Computed values

At the r2SCAN level, Ca4Hg3Cd (R-3m) shows an electric field gradient (EFG) V_zz at cadmium nuclei of -0.79 ×10²¹ V/m² and a η_Q(Cd) of 0.00.